[DFT-r2SCAN] Li2O6PoPt (space group Pnn2, No. 34): conduction-band effective mass = 0.71 m_e
[DFT-r2SCAN] CuSiYb (space group P63/mmc, No. 194): occupation n_5d per Yb atom = 2.0, band center ε_5d − EF of occupied Yb states = -3.29 eV, occupation n_4f per Yb atom = 13.5, band center ε_4f − EF of occupied Yb states = -0.80 eV, occupation n_3d per Cu atom = 9.7, band center ε_3d − EF of occupied Cu states = -3.34 eV
[r²SCAN+U+rVV10] GeI6V2 (space group C2/m, No. 12): mh* along b = 1.3 m_e, hole mass 10° off the c-axis = 1.4 m_e, mh* (10° from a*) = 3.7 m_e
[r²SCAN+U] CaCo2Fe6O24Sr7 (space group Amm2, No. 38): Sr 4d partial density of states at the Fermi level per eV per Sr atom = 0.002, Ca 3d partial density of states at the Fermi level per eV per Ca atom = 0.002, Co 3d partial density of states at the Fermi level per eV per Co atom = 0.12, Fe 3d partial density of states at the Fermi level per eV per Fe atom = 0.11, O 2p partial density of states at the Fermi level per eV per O atom = 0.14
[DFT-HSE06] Cs2NaGaP2 (space group Ibam): calculated bandgap = 2.2 eV
[r²SCAN+U+rVV10] Cl3IW (space group C2/m, No. 12): largest sphere-integrated spin magnetisation = 1.23 Bohr magnetons
[DFT-r2SCAN] NaO5S3U3 (space group P-62m, No. 189): ab-plane hole mass = 7.7 m_e
[r²SCAN+rVV10 shifted to the HSE06 gap] Ac2CeK3Se6 (space group C2/m, No. 12): energy at which direct absorption first reaches 1 per micrometre = 4.99 eV, calculated onset energy in excess of the band gap Eg = 1.83 eV, energy at which direct absorption first reaches 10 per micrometre = 5.31 eV, absorption coefficient at 589 nm from direct transitions = 0.00 per μm, theoretical maximum power conversion efficiency of a 0.5 μm thick solar cell from direct absorption = 0.6 %
[r²SCAN+rVV10 shifted to the HSE06 gap] RbAg2Cd2Cl7 (space group I4/mmm): calculated onset energy in excess of the band gap Eg = 2.12 eV, energy at which direct absorption first reaches 10 per micrometre = 5.10 eV, absorption coefficient at 589 nm from direct transitions = 0.00 per μm, theoretical maximum power conversion efficiency of a 0.5 μm thick solar cell from direct absorption = 0.0 %
[DFT-r2SCAN] CuO4SnZn (space group Imma, No. 74): electron effective mass along b = 0.93 m_e, electron effective mass along [100] = 1.0 m_e, me* along c = 1.1 m_e
[DFT-r2SCAN] SrAuAl6 (space group P4/mmm): Vzz at the Sr nucleus = 3.01 ×10²¹ V/m², asymmetry parameter η of the Sr EFG tensor = 0.00, abs(CQ) for Sr = 22.2 MHz, frequency of the uppermost Sr NQR line = 3.70 MHz
[r²SCAN+rVV10] Br7Cd3Cs (space group C2/m, No. 12): mh* along b = 0.90 m_e, effective mass of holes in the [101] direction = 1.2 m_e, hole mass mh at 20 degrees from [10−1] = 5.2 m_e